Calculated properties

According to r2SCAN, B2Ca2MgO6 (space group C2/m, monoclinic) has a C11 of 262 GPa, a C12 of 72.3 GPa, a C13 of 75.5 GPa, a C22 of 304 GPa, a C23 of 50.9 GPa and a C33 of 179 GPa.
At the r2SCAN level, Co3MnN (space group Pm-3m, cubic) shows a C11 of 412 GPa, a C12 of 122 GPa and a C44 of 107 GPa.
At the r2SCAN level, V2Pt3Zn (space group P4/mmm) shows a C11 of 412 GPa, a C12 of 52.6 GPa, a C13 of 146 GPa, a C33 of 331 GPa, a C44 of 121 GPa and a C66 of 67.7 GPa.
According to r²SCAN+U, O8U3 (space group Ama2, orthorhombic) has a C44 of 22.0 GPa, a C55 of 30.2 GPa and a C66 of 25.5 GPa.